DFT results

rev-vdW-DF2 run on reaction C2H4* → 2 CH2* on Al/Cu-terminated θ-CuAl2(101) (remark: this method missed its lab check; the saddle has no imaginary mode on a rigid slab) finished: Ea from the adsorbed reactant = 0.86 eV, transition-state energy relative to the gas-phase reactant = 0.35 eV